Calculated properties

Formula & Space group & Case & Theory & Remark & Result \\
\hline
the reaction CH3C(CH3)N* → CH3C(CH2)N* + H* on Ni/Si-terminated NiSi(111) & - & - & optB88-vdW//rev-vdW-DF2 & the same calculation in rev-vdW-DF2 missed its lab check & reaction barrier measured from the adsorbed reactant 0.94 eV \\
gas-phase reaction MoF6 + Si(NH2)(OSiH3)3 → Mo(NH2)F5 + SiF(OSiH3)3 & - & second reactant: a molecular model of an amino group on oxide; surface modeled: silicon oxynitride & ωB97X-D3(BJ) & - & R_Mo–F (reacting bond in reactant 1) 1.82 Å; Mayer bond index for the Mo-F bond that reacts in the first reactant 0.97; Hirshfeld charge of Mo in the first reactant 1.15 e; Si–N interatomic distance for the bond undergoing reaction in the second reactant 1.70 Å; Mayer bond order in reactant 2 of the Si–N bond involved in the reaction 1.31; q(Si) (Hirshfeld, reacting atom of reactant 2) 0.58 e \\
adatom of oxygen on the CoSi$_{2}$(111) surface terminated by silicon atoms & - & O at its most stable site, 2.0 atoms/nm² & BEEF-vdW on rescaled rev-vdW-DF2 geometries & the same calculation in rev-vdW-DF2 missed its lab check on pure metals; the thin clean slab is slightly more stable with its upper planes slid & adsorption energy of O relative to H$_{2}$O(g) − H$_{2}$(g) (negative = exothermic) -0.08 eV \\
AlN & P63mc & wurtzite structure, in shear on (0001) along [2-1-10], other stresses relaxed & DFT (PBEsol) & - & Cauchy shear stress at 1.4% shear strain 1.55 GPa; Cauchy shear stress at 3.5% shear strain 3.86 GPa; Cauchy shear stress at 7% shear strain 7.50 GPa; Cauchy shear stress at 10.5% shear strain 10.7 GPa; Cauchy shear stress at 14% shear strain 13.5 GPa; Cauchy shear stress at 17.5% shear strain 15.6 GPa \\
cubic tungsten nickel nitride W$_{3}$Ni$_{2}$N & P4$_{1}$32 & cell and coordinates from the r²SCAN meta-GGA & r²SCAN + Boltzmann transport with a constant mean free path & not checked against measurements & [ρ(B) − ρ(0)]/ρ(0) (orbital, B ⊥ J, mean of three axes, Bλ = 100 T nm) 2.3 %; [ρ(B) − ρ(0)]/ρ(0) (orbital, B ⊥ J, mean of three axes, Bλ = 1000 T nm) 66 %; orbital LMR at B × MFP = 100 T nm (mean of three axes) 1.7 %; orbital LMR at B × MFP = 1000 T nm (mean of three axes) 25 % \\
a-SiO$_{2}$ with 4.1 surface OH sites per nm² & - & band of the Mo-Cl stretch of Cl bonded to Mo (mixed with the skeletal bend at Si bonded to four O; skeletal bend at Mo bonded to four Cl and two O; 2 modes per cell) at the reacting site before the step O-H* + O-MoCl4* → (O)2MoCl3* + HCl (earlier: MoCl5 binds at O-H and loses Cl as HCl), cell area 1.5 nm² & DFT (PBEsol) & one small patch, and a learned potential made the glass & average length of the stretching bonds 2.234 Å \\
amorphous InGaZnO$_{4}$ with a low mass density of 5.24 g cm⁻³ & - & Zn atom (bonded to 4 O; 2.16 Å from the defect) at an O vacancy (charge +2; the missing O was bonded to 2 In and 2 Zn; nearest metals In at 2.0 Å, Zn at 2.2 Å, Zn at 2.3 Å, Ga at 3.4 Å and Ga at 3.8 Å) & r2SCAN meta-GGA & not checked against measurements; a learned potential made the glass; includes a lasting rearrangement of the glass; without the cell's charged background, about 0.2 eV higher per unit of positive charge; with the core hole its sign may differ & initial-state zinc 1s core-electron binding energy minus its mean value in the film without defects 0.48 eV; initial-state ΔBE(Zn 1s) vs. the same atom without the defect 0.54 eV \\
clean (111) facet of Cu & - & tetrakis(dimethylamido)hafnium adsorbed on a full inhibitor layer of CF3COOH (bound by CF3COOH → C2O2F3* + ½ H2; 6.1 per nm²), less one molecule per cell,, A = 1.48 nm², P = 10 Pa & transition-state theory on optB88-vdW//r²SCAN+rVV10 & not checked against measurements; with estimated vibrations & log10 of the equilibrium fractional coverage by the intact molecule at 250 °C, ignoring reactions -6.1 \\
hydroxylated monoclinic HfO2(-111), with 2.3 terminal OH and 2.3 bridging OH per nm² & - & C atom (bonded to 2 H, C and Zn, and to Hf of the surface) of intact adsorbed ZnEt2, coverage 0.76 per nm² & PBEsol ΔSCF on r²SCAN+rVV10 geometries & not checked against measurements & core-level C 1s binding-energy shift (relative to C bonded to 2 H, C and Zn in gaseous ZnEt2) -0.80 eV \\
*Al(CH$_{3}$)$_{2}$BrCl → *Al(CH$_{3}$)$_{2}$Cl + *Br on the Al/Sc-terminated Al$_{3}$Sc(111) facet & - & - & rev-vdW-DF2 & - & breaking Al-Br bond distance at the TS 2.81 Å; absolute value of the transition-state imaginary frequency, frozen slab 52 1/cm; net adsorbate charge at the transition state from Bader analysis -0.82 e; change in forward activation energy on including zero-point energy 0.00 eV \\
gaseous CH2FCF3 & - & name: 1,1,1,2-tetrafluoroethane & ωB97M-V//ωB97X-D3(BJ) & the ion is at best metastable & C 2p AO contribution to the excess-electron MO (highly stretched anion) 64 %; F 2p AO contribution to the excess-electron MO (highly stretched anion) 30 %; root-mean-square radius of the extra electron's orbital in the much stretched anion 1.6 Å \\
amorphous Al2O3 with 7.2 OH per nm² & - & reaction Ru(tmm)(CO)3 → Ru(tmm)(CO)2* + CO (Ru(tmm)(CO)3 = tricarbonyl(trimethylenemethane)ruthenium) at a full inhibitor layer of aniline (bound by aniline + OH* → C6H6N* + H2O; 4.5 per nm²), less one molecule per cell,, 1.11 nm² cell & optB88-vdW//r²SCAN+rVV10 & not checked against measurements; from a constrained structure, not a true saddle; one patch of a glass that a learned potential made; the slab has a lower form & apparent activation energy relative to the separated reactants 2.76 eV; reaction barrier from the adsorbed state 3.44 eV; shift of the transition-state energy by the inhibitor, inhibited less uninhibited surface, each at its best site 2.20 eV \\
rhombohedral Bi2Te3 & R-3m & interstitial F & DD-RSH-CAM & - & closest fluorine–bismuth distance, charge state +1 2.24 Å \\
PbTiO$_{3}$(001) thin-film capacitor (polar tetragonal P4mm phase) with Ni-terminated NiAl(001) electrodes at zero bias (short circuit) & - & PbO-terminated film of 17 cation planes, NiAl electrodes (CsCl structure) coherently strained to the film, sharp interfaces, monodomain & PBEsol with a finer k-mesh on r²SCAN+rVV10 geometries & the same calculation in r2SCAN+rVV10 missed its lab check; a band edge may be pinned at the Fermi level; includes any change in the interface's bonding & n-type SBH difference between polarization states (away from minus toward the electrode) 0.61 eV \\
N on O's site in a stack of amorphous ZrO2 between TiN(001) electrodes & - & 2.1 Å from the electrode's outer plane at interface 1, at a site bonded to 1 Ti + 3 Zr, 8.6×10¹³ per cm² & DFT (PBEsol) & one site in one model; includes another atom's leaving its site & electrons donated by the defect to the electrode (Bader) 0.20; Q$_{Bader}$(N) -1.61 e \\
bare Mo(110) & - & surface Mo atom (bonded to 10 Mo, and to B of the adsorbate; level with the adsorbate-free surface's top heavy atom; one of 2 alike) beside reacted BCl3 (split into BCl (on Mo) and 2 × Cl (on Mo)), coverage 0.89 per nm² & r²SCAN on r²SCAN+rVV10 geometries & other products may be lower & ground-state Bader charge of Mo 0.10 e; Bader atomic charge q(Mo) in the core-hole final state, hole charge counted -0.38 e; spread of the Mo 3d5/2 initial-state shifts across like atoms (highest minus lowest) 0.19 eV \\
rutile TiO2 with 1 Y for Ti and 1 Ta for Ti in 16 formula units & - & lowest arrangement found, stress-free, space group Cm, the ideal rutile cell's axes a ≤ b, single domain at 0 K and fixed strain & r²SCAN+rVV10 with PBEsol's Born charges and ε∞ & this method missed its lab check; the rutile cell can't hold a distortion that may lower it; a very soft mode makes the permittivity uncertain along one axis; functionals disagree on how polar it is; the cell is polar, so this may be a frozen ferroelectric's response; undoped rutile TiO2 comes out much too soft & mean static dielectric constant ε$_{0}$ 387; static relative permittivity along the a axis 427; ε$_{b}$(0) 427; static dielectric constant along c 309 \\
gas-phase H$_{2}$O⁺ formation via e⁻ + SiH$_{2}$(OH$_{2}$) → SiH$_{2}$ + H$_{2}$O⁺ + 2e⁻ & - & - & CCSD(T)//ωB97X-D3(BJ) & not checked against measurements & thermodynamic threshold (T = 0 K) 13.07 eV \\
(N$_{2}$)_i in amorphous In–Ga–Zn–O (In:Ga:Zn = 1:1:2) & - & Fermi energy at the conduction band edge, relative to gaseous N$_{2}$ & HSE06 (relaxed in HSE06) & a learned potential made the glass; not checked against measurements; without dispersion & standard deviation of the defect formation energy over void-adjacent sites (q = 0) 0.48 eV \\
N on O's site in amorphous In-Ga-Zn oxide (In:Ga:Zn = 4:1:1) & - & at an O site originally bonded to In at 2.12 Å, In at 2.15 Å, In at 2.17 Å, In at 2.20 Å, Fermi level at the conduction band minimum, against ½N2 and ½O2 & HISS & a learned potential made the glass; not checked against measurements, and a related check on crystals missed; one site in one model & defect formation energy E^f[X^q] for q = +1 6.25 eV; defect formation energy E^f[X^q] for q = -1 3.95 eV \\
amorphous In-Ga-Zn oxide (In:Ga:Zn = 2:2:1) & - & O atom (bonded to 2 Ga and 1 Zn at 1.85 to 2.13 Å), defect-free, quenched sample 5 & r²SCAN with semicore states & such values missed their lab check; a learned potential made the glass & electric quadrupole coupling constant C_Q of the O-17 nucleus 5.41 MHz \\
monoclinic HfO2(010) between TiN(001) electrodes with 3.7 more O per nm² & - & O atom (bonded to 1 Nb at 1.80 Å and 1 Ti at 1.97 Å with an angle of 122°; bonded to the added Nb; 1.9 Å into the monoclinic HfO2(010) from the electrode's outer plane) at Nb on Hf's site (2.9 Å into the monoclinic HfO2(010) from the electrode's outer plane) in a stack & r²SCAN ΔSCF & atoms' shifts narrowly missed their lab check; one small model of the interface; the oxide's binding energies are probably too high & E$_{B}$(O 1s) relative to E$_{F}$, calibrated to one measured peak 530.45 eV \\
clean (111) facet of Pt & - & reaction HfI4 → HfI3* + I*, A = 1.07 nm², P = 10 Pa & transition-state theory on rev-vdW-DF2//r²SCAN+rVV10 & this method missed its lab check on sticking probabilities; its electronic state is in doubt & E$_{a}$(from adsorbed state, 250 °C) in the Arrhenius rate law 0.10 eV; log10 of the first-order rate constant for reaction of the adsorbed species, in s⁻¹, at 250 °C 11.2; log10 k$_{r}$ (reverse reaction, k$_{r}$ in s⁻¹) at 250 °C 9.2; log₁₀ of the forward reaction rate per surface site (s⁻¹) at 250 °C, back reaction ignored 3.9 \\
Sb atom dissolved interstitially in amorphous Si$_{2}$N$_{2}$O & - & ε$_{F}$ = E$_{g}$/2, referenced to the VBM & DD-PBE0 on r²SCAN geometries & not checked against measurements; a learned potential made the glass; the guest binds to a flaw of the glass in some cells & lowest-energy charge state 1 e \\
gas-phase ion-pair formation e⁻ + ZnCl2(PMe3) → ZnCl(PMe3)⁺ + Cl⁻ + e⁻ & - & - & r²SCAN-D4//ωB97X-D3(BJ) & not checked against measurements & thermodynamic threshold (T = 0 K) 6.41 eV \\
wurtzite AlN co-doped with Zn (8.33% of cation sites) and Ta (4.17% of cation sites) & - & σ = 0, single SQS configuration, Al$_{42}$Zn$_{4}$Ta$_{2}$N$_{48}$ & r2SCAN meta-GGA & not checked against measurements & cell parameter a 3.135 Å; cell parameter c 5.017 Å \\
hydrolytic cleavage of the silicon–nitrogen bond of the SiCN model compound Si(NH$_{2}$)$_{3}$-NHSi(CH$_{3}$)$_{3}$ by H$_{3}$O⁺ in aqueous acid & - & 3 additional explicit waters, etchant concentration 1 mol/L, associative mechanism, alternative to the lowest-energy path located & ωB97M-V/C-PCM//B3LYP-D4 & this method missed its lab check; the vibrations don't confirm a saddle; ωB97M-V's Si-N barriers are far below those from measured etch rates & Gibbs energy of activation at 25 °C taken as the largest increase from the reactants or any preceding minimum 39.9 kJ mol⁻¹ \\
gaseous Cr(OH)2 & - & name: dihydroxochromium & ωB97X-D3(BJ) & - & E$_{ZPE}$ 0.689 eV; harmonic wavenumber of the lowest-frequency vibration 104 1/cm; highest normal-mode frequency (harmonic) 3934 1/cm \\
Nb4CoP & P4/mcc & r2SCAN structure & r2SCAN meta-GGA & - & resistivity–mean free path product for transport along a, constant-λ approximation 21.5 ×10⁻¹⁶ Ω m²; product of bulk resistivity and electron mean free path for current along c, with constant mean free path 17.5 ×10⁻¹⁶ Ω m²; resistivity-mean free path product ρλ in the constant-λ approximation (from the orientationally averaged conductivity) 20.0 ×10⁻¹⁶ Ω m² \\
reaction Ta(SH)$_{3}$⁺(g) → Ta(SH)$_{2}$(g) + SH⁺(g) & - & - & ωB97M-V//ωB97X-D3(BJ) & not checked against measurements; a ground state's spin is unsure & D(0 K) 7.03 eV \\
one Pb atom on free-standing pristine monolayer 1H-MoS2 & - & - & RPBE on r²SCAN+rVV10 geometries & not checked against measurements; assumes that the spin changes freely & permeation barrier across the sheet, referenced to the landing site 7.41 eV \\
HF-aided reaction of SiF$_{3}$-N(SiH$_{3}$)$_{2}$ (SiN cluster model) with liquid water to break the Si-N bond & - & extra explicit waters: 3, etchant: 1 M, mechanism: associative & PBE0-D3(BJ)/SMD//B3LYP-D4 & this method missed its lab check; the change with temperature is unreliable; a structure keeps a stray imaginary mode; ωB97M-V's Si-N barriers are far below those from measured etch rates & base-10 logarithm of the per-bond Eyring rate in s⁻¹ at 80 °C and an etchant concentration of 1 mol L⁻¹ 2.9 \\